According to r2SCAN+SOC, BaSrPdAg in Amm2, No. 38 (+2% biaxial strain in (001), no Poisson relaxation) has a calculated band gap of 0.00 eV. According to DSH, ZnIn3PSe4 in P1, No. 1 has a calculated band gap of 2.24 eV. At the HSE06 level, tetragonal Ag2CdI4 in I-42m, No. 121 (+2.4% biaxial strain in (100), no Poisson relaxation) shows a calculated band gap of 2.95 eV. At the HSE12s level, Zn4Sn3GeN8 in P1, No. 1 (pressurized to 15 GPa) shows a calculated band gap of 2.37 eV. At the HSE06 level, TiTa3C2P2 in P3m1, No. 156 shows a calculated band gap of 0.00 eV. At the r2SCAN level, Ge3TiO8 in Pmmm, No. 47 (lattice fixed to that of Ge3SiO8) (remark: doubtful: two programs disagree under PBEsol) shows a calculated band gap of 2.04 eV. According to HSE06, AlBN2 in Pm has a calculated band gap of 2.63 eV. At the WC level, Pb3ZnSe4 in I-42m shows a calculated band gap of 0.60 eV. At the r2SCAN level, ZnIn2SnN4 in I-4 (on the lattice of ZnGa2SnN4) shows a calculated band gap of 0.47 eV. At the PBEsol level, La2NiCuC in P4/mmm, No. 123 shows a calculated band gap of 0.00 eV. According to evGW0@r2SCAN, SrMg2PAs in P3m1, No. 156 has a calculated band gap of 2.33 eV. At the evGW@r2SCAN level, ScInSb2S6 in R3m, No. 160 shows a calculated band gap of 1.25 eV.